Calculations on an O atom (neighbours Zn at 1.89 Å (which has 3 O), Zn at 1.94 Å (3 O), Zn at 1.99 Å (4 O), In at 2.23 Å (6 O); 3.45 Å from the defect) at an O vacancy (charge +2; the missing O was bonded to 4 Zn; nearest metals Zn at 2.1 Å, Zn at 2.5 Å, Zn at 2.6 Å, Zn at 2.7 Å and Zn at 3.7 Å) in amorphous In-Zn oxide (In:Zn = 1:5) with r2SCAN with half a core hole (remark: such values missed their lab check; a learned potential made the glass; includes a lasting rearrangement of the glass) yield a chemical shift of the O K absorption edge onset vs. the same atom with the defect absent of -0.27 eV and a defect-induced shift of the same atom's O K-edge absorption centroid of 0.17 eV.

With optB88-vdW on rev-vdW-DF2 geometries, we obtain for an ordered monolayer of the amine C10H6F17N (R-NH2 → RNH2*, R = 1H,1H,2H,2H-perfluorodecyl) on bare Cu(100) substrate (surface density 2.63 molecules per nm², 1 in each cell) (remark: not checked against measurements; noisy by about 0.05 eV) a bare-substrate work function of 4.85 eV.

Calculations on an O atom (neighbours In at 2.03 Å (which has 6 O), In at 2.05 Å (6 O), In at 2.10 Å (6 O)) in a-In–Ga–Zn–O with cation ratio In:Ga:Zn = 3:1:1 (pristine, quenched model 8, 1 eV broadening, energies calibrated against the measured ZnO peak) with LAK with a full core hole on r2SCAN geometries (remark: not checked against measurements; a learned potential made the glass) yield a X-ray absorption cross-section σ at O K-edge peak 1 of 4 of 0.90 Mb, an O K-edge absorption cross section at the 2nd of 4 peaks of 0.71 Mb, an absolute height of the 3rd of 4 oxygen K-edge absorption peaks of 0.67 Mb and a peak absorption cross section σ_peak at the oxygen K edge (4th peak out of 4) of 0.62 Mb.

With rev-vdW-DF2//r2SCAN+rVV10, we obtain for the removal of one surface atom as TiBr4(g) on TiO2 (anatase) (001) surface, clean before treatment, with O loss of 5.5 atoms/nm² compensated by 2 Br per lost O (1.28 nm² surface cell) (remark: not checked against measurements; a rebuilt layer, which a real surface needn't reach; an upper bound; the starting surface has a lower form) a ΔE_rem (minimum over sites found, any ligands supplied by the surface) of 0.39 eV.

With HSE06 hybrid DFT, we obtain for the boron interstitial in hexagonal lanthanum oxide (minimum-energy geometry along the jump path) (remark: a rival form or path lies close; the supercell may bias an open shell's anisotropy; not checked against measurements) a minimum eigenvalue of the elastic dipole tensor P(q = -1), electron chemical potential at the VBM (positive for a defect that expands the host) of 15.6 eV, a P_2 (principal elastic dipole components ordered P_1 ≤ P_2 ≤ P_3, positive = expansive), q = -1, E_F = E_VBM of 18.4 eV and an elastic dipole tensor, max. principal value (q = -1, E_F at VBM, > 0 for expansion) of 20.2 eV.

With r2SCAN with a full core hole, we obtain for the O atom (of those within 4 Å) whose 1s level changes most at an O vacancy (charge 0) in amorphous In2O3 (a-In2O3) (remark: such values missed their lab check; a learned potential made the glass; most sites may ionize in a larger cell; some sites aren't minima in HSE06; some sites include a lasting rearrangement of the glass) a centroid of the O K-edge X-ray absorption spectrum between 528 and 548 eV, broadened by 1 eV, aligned to the experimental peak of ZnO and averaged over 21 sites of 538.14 eV, a normalized first moment of the O K-edge XAS over 528–548 eV (1 eV broadening, energy axis aligned to the experimental ZnO peak, lowest of 21 sites) of 537.64 eV, a max E_centroid across 21 sites for O K-edge XAS (528–548 eV, 1 eV broadening, calibrated on the measured ZnO peak) of 538.59 eV, an O K-edge centroid scatter (1σ, 21 sites) of 0.25 eV, an O K-edge NEXAFS centroid position (528 to 548 eV, broadened by 1 eV, energy axis calibrated on the experimental ZnO peak, mean of the 8 absorbing sites with a first coordination shell of 3 In) of 538.20 eV and an O K-edge NEXAFS centroid position (528 to 548 eV, broadened by 1 eV, energy axis calibrated on the experimental ZnO peak, mean of the 13 absorbing sites with a first coordination shell of 4 In) of 538.11 eV.

With PBEsol at r2SCAN's lattice, we obtain for the complex formed by nitrogen substituting for oxygen and silicon substituting for aluminum in rhombohedral lanthanum aluminate [R-3c, rhombohedral] (charge +4, C1 symmetry, local vibrational mode: the 2nd highest of 5 found about its light atoms) (remark: its lab check passed, but had no case like this) a mode frequency (harmonic) of 1000 cm⁻¹.

Calculations on Y on Al's site next to a vacancy of Al in wurtzite AlN [P63mc] (charge 0, spin 3/2, about Cs symmetry, nucleus: Al with 4 N at 1.82 to 1.89 Å, 3.19 Å from the atom with the most spin, mean of 2 alike) with r2SCAN on HSE06 geometries (remark: the isotropic part lacks core polarization) yield an isotropic ²⁷Al HFCC of -8.89 MHz and a ²⁷Al anisotropic hyperfine constant b (A∥ = a + 2b) of 0.29 MHz.

Calculations on an O atom (bonded to 1 Ga and 2 Zn; 2.61 Å from the defect) at an O vacancy holding one H (charge -1; as H on metal; the missing O was bonded to 1 Ga and 3 Zn; nearest metals Ga at 1.7 Å, Zn at 1.8 Å, Zn at 2.3 Å, Zn at 2.6 Å and Zn at 3.1 Å) in Ga-Zn-O in the amorphous phase (Ga:Zn at. ratio 1:5) with LAK on r2SCAN geometries (remark: such values missed their lab check; a learned potential made the glass; it may ionize in a larger cell; metals trap two of the electrons, and in HSE06 such forms are almost never as stable as charge +1; the sign means little, as η is near 1) yield an electric quadrupole coupling constant C_Q of the O-17 nucleus of 4.37 MHz.

With PBEsol ΔSCF on r2SCAN+rVV10 geometries, we obtain for a surface Al atom (bonded to 6 Ru and 2 Al, and to Ru of the adsorbate; 0.1 Å below the adsorbate-free surface's top heavy atom; one of 2 alike) beside intact adsorbed RuCp2 on clean RuAl(110) surface (areal coverage of 1.00 per square nanometer) (remark: its lab check passed, but had no case like this; partly dissociated, with a bond stretched by over 18%; at best metastable, as a reacted form is lower) an aluminum 2p3/2 core-electron binding energy shift (ΔCEBE) from the same level in the substrate of 0.12 eV.

Calculations on O-deficient antipolar orthorhombic (Pbca) ZrO2 with 1.56% of the O sites vacant, uncompensated (pseudomorphic to the polar phase's (111) plane biaxially strained by -2%, adopting its own minimum-energy orientation, Zr32O63 cell) with DFT-LDA (remark: not checked against measurements) yield a min(a_pc, b_pc, c_pc) of 4.958 Å, a length of the middle pseudocubic axis of 4.982 Å and a maximum pseudocubic lattice parameter of 5.171 Å.

Calculations on the reaction H2 → H* + H* (dissociative adsorption) on adsorbate-free Ti(0001) (1.19 nm² surface cell) with RPBE//r2SCAN+rVV10 (remark: not checked against measurements; its electronic state is in doubt; may bind too weakly, as it quenches the slab's magnetism in r2SCAN+rVV10; r2SCAN+rVV10's magnetism here may be an artefact) yield a binding energy before reaction (negative if bound) of -0.03 eV.

With DD-r2SCAN, we obtain for the complex formed by a carbon-on-silicon antisite defect and sulfur substituting for carbon in 4H-silicon carbide (energetically preferred configuration in each charge state) (remark: not checked against measurements) a minimum eigenvalue of the elastic dipole tensor P(q = +1), electron chemical potential at the VBM (positive for a defect that expands the host) of -6.0 eV, a P_2 (principal elastic dipole components ordered P_1 ≤ P_2 ≤ P_3, positive = expansive), q = +1, E_F = E_VBM of -0.6 eV and an elastic dipole tensor, max. principal value (q = +1, E_F at VBM, > 0 for expansion) of 15.1 eV.

With r2SCAN ΔSCF, we obtain for an O atom (neighbours Ga at 1.91 Å (which has 4 O), Ga at 2.04 Å (5 O), In at 2.20 Å (6 O); 3.63 Å from the defect) at interstitial H (charge -1; as H on metal; nearest metals Ga at 1.7 Å, In at 2.1 Å, Ga at 2.5 Å, Ga at 3.1 Å and Ga at 3.4 Å) in amorphous In-Ga oxide (In:Ga = 1:2) (remark: not checked against measurements; a learned potential made the glass; usually not the lowest form at this charge; without the cell's charged background, about 0.2 eV higher per unit of positive charge) an O 1s chemical shift in binding energy, referenced to the average of all O sites in the defect-free film of -0.86 eV.

With PBEsol + harmonic transition-state theory on rescaled r2SCAN geometries and vibrations, we obtain for migration of the argon interstitial in TiSi (titanium monosilicide) [Pnma, orthorhombic] (at 1 bar Ar, parallel to [010] (fastest direction), dilute-solution model ignoring compound formation) (remark: not checked against measurements; the small cell strains the interstitial, raising its energy; the small cell strains the saddle, raising its energy; one hop wasn't confirmed by a DFT saddle, so a barrier may be higher) a log₁₀[Φ/(atoms m⁻¹ s⁻¹)] at 100 °C of -135.2, a log₁₀[Φ/(atoms m⁻¹ s⁻¹)] at 400 °C of -68.1 and a log₁₀[Φ/(atoms m⁻¹ s⁻¹)] at 800 °C of -37.0.

With r2SCAN meta-GGA, we obtain for an O vacancy with added H near the interface of monoclinic HfO2(001) on amorphous SiO2 (1.5 Å into the monoclinic HfO2 from interface 1) (remark: one site in one model; the defect moves or rebonds away from this site; its rebonding leaves an atom further out short of a bond; includes a wider rearrangement of the stack; not checked against measurements) a binding energy (positive if bound) relative to interstitial H 4.7 Å into the monoclinic HfO2 (Fermi level at the CBM of monoclinic HfO2) of 0.63 eV.

Calculations on an O atom (bonded to 2 Si at 1.62 to 1.64 Å with an angle of 167°; 3.8 Å from the defect's centre; 1.1 Å into the amorphous SiO2 from the interface) at a Si dangling bond (backed by three Si, a model of the Pb1 centre) with added Br (charge 0; at the interface) in a stack of SiO2 film on the Si(001) substrate with PBEsol ΔSCF on HSE06 geometries (remark: atoms' shifts narrowly missed their lab check; one small model of the interface) yield a core-level shift (CLS) of O 1s from its mean binding energy inside the pristine (defect-free) amorphous SiO2 of -0.69 eV, an O 1s initial-state shift with respect to the average binding energy in the interior of the amorphous SiO2 without the defect of 0.22 eV and a final-state relaxation component of the oxygen 1s photoemission shift from the average line inside the amorphous SiO2 before the defect is introduced of -0.91 eV.

With binary-encounter-Bethe (BEB) theory on G0W0 levels//ωB97X-D3(BJ), we obtain for gaseous RhCl (name: rhodium monochloride) (remark: not checked against measurements) a peak electron-impact total ionization cross section (TICS) of 10.6 Å² and a position of the maximum in the electron ionisation cross-section of 70 eV.

With r2SCAN on HSE06 geometries, we obtain for the complex formed by carbon substituting for aluminum and gallium substituting for aluminum in sapphire (alumina) (charge 0, spin 1/2, about C1 symmetry, nucleus: Ga with 6 O at 1.79 to 2.23 Å, part of the defect, 3.18 Å from the atom with the most spin) (remark: this charge is never the stable one) a net unpaired spin inside the atomic Voronoi polyhedron of 0.010 electrons.

With r2SCAN+rVV10, we obtain for the band of the bend of SiH bonded to Ge and two Si (2 modes per cell) at the reacting site after the step SiH3Cl(g) → SiH2Cl* + H* (at the two atoms of one dimer (bare Si and bare Ge)) on bare Si(001)-2×1 (cell area 2.4 nm²) (remark: the product may have lower forms) a lowest harmonic frequency in the band of 603 cm⁻¹ and a highest harmonic frequency in the band of 622 cm⁻¹.

With r2SCAN meta-GGA, we obtain for an O atom (bonded to 4 Ga; to 3 Ga without the defect; 3.86 Å from the defect) at an O vacancy with one H 2.8 Å away (charge -1; as H on metal; the missing O was bonded to 3 In; the metals nearest to the vacant site are In at 1.9 Å, In at 2.0 Å, In at 2.5 Å, In at 3.1 Å and In at 3.2 Å) in a-In–Ga–Zn–O with cation ratio In:Ga:Zn = 4:2:3 (remark: not checked against measurements; a learned potential made the glass; metals trap two of the electrons, and in HSE06 such forms are almost never as stable as charge +1; without the cell's charged background, about 0.2 eV higher per unit of positive charge; with the core hole its sign may differ) an initial-state ΔBE(O 1s) vs. the O mean in the defect-free film of -0.41 eV and an O 1s binding energy shift in the initial-state approximation, relative to the same atom without the defect of -0.28 eV.

Calculations on breakdown of (CH3)2NNH2* into N(CH3)2* and NH2* on an Ir(111) surface carrying a preadsorbed Cl layer of 7.8 atoms per nm² (surface cell area 1.03 nm²) with harmonic transition-state theory on optB88-vdW//rev-vdW-DF2 (remark: the same calculation in rev-vdW-DF2 missed its lab check on clean surfaces' barriers; the barrier may be too high, as the path starts above the reactants' lowest state; the saddle has no imaginary mode on a rigid slab; the layer rearranges into a higher form than its reference, and a lower one may exist; the search may have missed a lower arrangement of the layer; may be too fast, as any rise to the separated fragments isn't counted) yield a log10 of the rate constant of the forward reaction in s⁻¹ at 200 °C of -1.8, a log10 of the rate constant of the forward reaction in s⁻¹ at 300 °C of 0.9 and a log10 of the rate constant of the forward reaction in s⁻¹ at 400 °C of 2.8.

Calculations on a Ga atom (bonded to 4 O; 3.93 Å from the defect) at an O vacancy holding one H (charge +1; as H on metal; the missing O was bonded to 3 Ga; nearest metals Ga at 1.6 Å, Ga at 2.8 Å, Ga at 3.0 Å, Ga at 3.1 Å and Ga at 3.3 Å) in amorphous Ga2O3 (a-Ga2O3) with r2SCAN meta-GGA (remark: not checked against measurements; a learned potential made the glass; without the cell's charged background, about 0.2 eV higher per unit of positive charge; with the core hole its sign may differ) yield an initial-state ΔBE(Ga 1s) vs. the Ga mean in the defect-free film of 0.15 eV and a Ga 1s binding energy shift in the initial-state approximation, relative to the same atom without the defect of 0.08 eV.

With ωB97M-V/SMD//B3LYP-D4, we obtain for the transition state in the aqueous oxidation of the Si-Si bond of SiH2-Si on an edge of a ten-atom cage cut from silicon and capped with H, as on a (100) face (a cluster model of silicon) by H2O2 with HF (3 further explicit waters, etchant at 1 mol/L, its parts already together, one-step oxidation; at this point: 2 Si-O bonds form, Si-Si breaks, O-O breaks and 4 H transfers) a Wiberg bond order (WBO) of the silicon–silicon bond to the leaving group of 0.70, an IAO partial charge of the central Si of 0.53 e, an IAO-derived partial atomic charge on the Si being displaced of 0.01 e and a bond order (Wiberg) of the nascent Si–O bond of 0.46.